Computed values

Formula & Case & Method & Remark & Quadrupole coupling C_Q of ¹⁷O [MHz] \\
\hline
non-crystalline InGaZnO4 & O atom (bonded to 2 In, 1 Ga and 1 Zn; 3.87 Å from the defect) at interstitial H (charge -1; as a hydroxyl; nearest metals Ga at 2.4 Å, In at 2.6 Å, Ga at 2.7 Å, Zn at 2.8 Å and In at 3.3 Å) & LAK on r2SCAN geometries & such values missed their lab check; a learned potential made the glass; it may ionize in a larger cell; metals trap two of the electrons, and in HSE06 such forms are almost never as stable as charge +1; the sign means little, as η is near 1 & 1.84 \\